Calculated properties

Calculations on TaCu2 (Fmmm) with vdW-DF-cx yield a density of states N(E) averaged over approximately EF ± 0.4 eV of 0.728 states/eV per atom. Calculations on BeS (P42/mnm) (+4.5% biaxial strain in the (001) plane) with B3PW91 yield a theoretical E_gap of 4.83 eV. Experimentally, unstrained BeS (F-43m) has a band gap of 5.5 eV. Calculations on RbMgInBr6 (P312) with r²SCAN+D3(BJ)-ATM yield an average volume per atom of 34.8 A^3/atom. Calculations on VNi6Bi (P4/mmm) with r²SCAN (remark: without LO-TO splitting) yield a highest Γ-point phonon frequency of 286 cm⁻¹. Calculations on copper molybdate-III (under biaxial strain of -4.5% in the (010) plane) with GGA-PBEsol (remark: not the ground state; doubtful) yield an average in-plane stress (tensile positive) of -9.391 GPa. Calculations on MgLa2SiO6 (C2/m) with GGA-PBEsol (remark: without LO-TO splitting) yield a highest Γ-point phonon frequency of 756 cm⁻¹. With GGA-PBEsol, we obtain for K2CaSn2S4 (C2/m) ((100)-plane biaxial strain: +3.6%, cell clamped out of plane) (remark: doubtful) an εs of 13.9. With PET-OMAD-S (machine-learned potential), we obtain for BeHg3S4 (I-42m) ((001)-plane biaxial strain: +1%, cell clamped out of plane) a lowest q = 0 optical phonon frequency ν_opt (minus sign if imaginary) of 34.98 cm⁻¹.